Computed values

crystal, symmetry, system, functional, remark, electron band mass [mₑ]
Cd2SeSO8, Pm, "+2% biaxial strain in the (001) plane, other dimensions held", PBE, -, 0.39
AlBN2, "P-4m2, no. 115", -, r²SCAN, -, 0.41
HfSiC2, "P63mc, no. 186", -, PBEsol, -, 0.48
HfSi4C5, R3m, -, TPSS, -, 0.69
ScAlN2, R-3m, -, PBE, -, 0.37
hexagonal boron nitride, -, -, rev-vdW-DF2, -, 0.53
AlB3N4, "Pmm2, no. 25", at 0.5 GPa, LDA, doubtful, 0.71
ordered In0.125Ga0.875Se, "P3m1, no. 156", -, optB88-vdW, -, 0.09